r2SCAN molecular dynamics run on (111)-oriented copper with 6.1 × 10¹⁴ oxygen atoms/cm² added to its bare surface, recoil ejection of Cu from the surface, kick along the outward normal to the Cu atom, which has 9 Cu-Cu and 1 Cu-O bonds to the surface and lies 1.13 Å below the highest atom, 0.66 nm² cell at 0 K, one trajectory after a recoil of 7.139 eV finished: outward normal displacement of Cu at t = 98.34 fs = 3.54 Å, outward normal displacement of Cu at t = 122.34 fs = 4.02 Å, outward normal displacement of Cu at t = 158.34 fs = 4.53 Å